First-principles data

compound & system & method & remark & result \\
\hline
hydroxylated monoclinic HfO2(-111), with 2.3 terminal OH and 2.3 bridging OH per nm² & surface O atom (bonded to 2 H and Hf; 0.2 Å above the adsorbate-free surface's top heavy atom) beside intact adsorbed HfI4, coverage 0.76 per nm² & PBEsol ΔSCF on r²SCAN+rVV10 geometries & its lab check passed, but had no case like this; at best metastable, as a reacted form is lower; a bond of the surface opens & oxygen 1s ionisation energy referred to the adsorbate-free surface's vacuum level after calibration against a single measured line 539.13 eV; O 1s relative binding energy (substrate line set to zero) 3.79 eV \\
OH-terminated amorphous Al2O3 (7.2 OH nm⁻²) & surface O atom (bonded to 3 Al; accepting an H bond from O; 2.9 Å below the adsorbate-free surface's top heavy atom) beside intact adsorbed SiCl2, surface coverage 0.90 nm⁻² & r²SCAN ΔSCF on r²SCAN+rVV10 geometries & its lab check passed, but had no case like this; one small patch, and a learned potential made the glass; the surface is metastable, as it has a lower form; at best metastable, as a reacted form is lower; a bond of the surface opens & oxygen 1s ionisation energy referred to the adsorbate-free surface's vacuum level after calibration against a single measured line 535.93 eV; O 1s relative binding energy (substrate line set to zero) -0.10 eV; ΔBE_initial(O 1s) vs. substrate peak -0.17 eV; O 1s core-level shift from the substrate line (final-state part only) 0.07 eV \\
α-cristobalite SiO2(101) surface with 4.9 single silanol groups per nm² & surface O atom (bonded to Si, and to Al of the adsorbate; 0.3 Å below the adsorbate-free surface's top heavy atom) beside the adsorbed product of the step O-AlMe2* + H → O-AlMe* + CH4 (earlier: AlMe3 monomer binds at O-H and loses Me as CH4), surface coverage 0.61 nm⁻² & HSE06 ΔSCF on r²SCAN+rVV10 geometries & its lab check passed, but had no case like this; the product may have lower forms & oxygen 1s ionisation energy referred to the adsorbate-free surface's vacuum level after calibration against a single measured line 536.56 eV; O 1s relative binding energy (substrate line set to zero) -1.39 eV \\